r²SCAN+rVV10 gives Rb2MnSe2S in P-1 a mean Bader basin volume (Rb) of 28.8 Å³, a mean Bader basin volume (Mn) of 12.0 Å³, a mean Bader basin volume (Se) of 42.4 Å³ and a mean Bader basin volume (S) of 33.2 Å³. r²SCAN predicts that Al14W in P42/mnm, #136 has a wavelength (dip in reflectance) of 620 nm and a reflectance (dip in reflectance) of 75 %. r²SCAN gives AsCe3Cl2S5 in Cc, #9 a mean Bader charge (Ce) of 1.96 e, a mean Bader charge (As) of 0.81 e, a mean Bader charge (S) of -1.04 e and a mean Bader charge (Cl) of -0.75 e. r²SCAN predicts that Ge7Si9 in P1, #1 has a shear modulus of 63.8 GPa, a Young's modulus of 153 GPa, a Poisson ratio of 0.20, a density of 3.73 g/cm³, a hydrostatic bulk modulus of 86.0 GPa and a universal anisotropy index of 0.26. r²SCAN+U predicts that AgNpO2(SeO3) in P-1 has a magnetisation of 0.20 T. r²SCAN with spin–orbit coupling predicts that AtSe in P-1, #2 has a valence spin splitting of 0.00 meV, a valence spin splitting coefficient α of 0.00 eV Å, a conduction spin splitting of 0.00 meV and a conduction spin splitting coefficient α of 0.00 eV Å. r²SCAN+rVV10 gives Ho2CdS4 in Fd-3m an electrons per atom (filled shells, Ho 5d) of 1.8, an electrons per atom (filled shells, Cd 4d) of 10, a band centre from the valence band top (filled shells, Cd 4d) of -7.55 eV, an electrons per atom (filled shells, S 3p) of 4.9 and a band centre from the valence band top (filled shells, S 3p) of -1.75 eV. r²SCAN gives CeF2LaS2 in P4mm, #99 a site moments (Ce) of 0.96 μB. r²SCAN+U gives MgNiO2 in I41/amd, #141 a largest spin moment within a sphere of 1.66 μB. r²SCAN predicts that MgPdCuIn in F-43m has an interband ε2 (3 eV) of 14 and an interband ε2 (5 eV) of 4.9. r²SCAN gives As2CaPd2Sc in P63/mmc, #194 a reflectance (450 nm) of 40 %, a reflectance (550 nm) of 38 %, a reflectance (633 nm) of 38 % and a reflectance (650 nm) of 39 %. r²SCAN gives La5RhSn2 in Pbam, #55 an interband ε2 (0.5 eV) of 52, an interband ε2 (0.75 eV) of 31, an interband ε2 (1 eV) of 27, an interband ε2 (1.25 eV) of 23, an interband ε2 (1.5 eV) of 20 and an interband ε2 (2 eV) of 16. r²SCAN+U gives Br5LiPu in C2/c, #15 a mean Bader charge (Li) of 0.90 e, a mean Bader charge (Pu) of 2.12 e and a mean Bader charge (Br) of -0.60 e. r²SCAN gives CrMo3Zr2 in R-3m, #166 a net moment of 0.00 μB per atom. r²SCAN gives BaGa2Pd2Y in P-3m1, #164 a mean Bader charge (Ba) of 1.25 e, a mean Bader charge (Y) of 1.70 e, a mean Bader charge (Pd) of -1.20 e and a mean Bader charge (Ga) of -0.27 e. r²SCAN predicts that IrLi5O6 in C2/m, #12 has a magnetisation of 0.23 T and a spin polarisation at Fermi level of 100 %. r²SCAN+rVV10 gives iodine pentachloride in Pm, #6 an interband ε2 (3 eV) of 1.7 and an interband ε2 (5 eV) of 5.0. r²SCAN+U predicts that MnO8Ti3 in P63mc, #186 has a mean electron mass of 6.00 electron masses. r²SCAN+rVV10 gives K2HgBr2F2 in I4/mmm a distance to the next valence band of 0.42 eV. r²SCAN+U predicts that Cu3SnBr2F6 in C2/m has an electrons per atom (filled shells, Cu 3d) of 9.6, a band centre from the Fermi level (filled shells, Cu 3d) of -2.64 eV, an electrons per atom (filled shells, Sn 5s) of 0.5, a band centre from the Fermi level (filled shells, Sn 5s) of -9.24 eV, an electrons per atom (filled shells, Sn 5p) of 0.6 and a band centre from the Fermi level (filled shells, Sn 5p) of -6.65 eV. r²SCAN predicts that LuCm(PO4)2 in I-4m2, #119 has a site moments (Cm) of 6.43 μB. r²SCAN gives Au2Ca3PdSn3 in P-62m, #189 an electrons per atom (filled shells, Sn 5p) of 3.3 and a band centre from the Fermi level (filled shells, Sn 5p) of -2.62 eV. r²SCAN+U gives CoO12V5 in P1, #1 a magnetisation of 0.29 T. HSE gives BaMg2H6 in P4/mmm a theoretical band gap of 3.48 eV.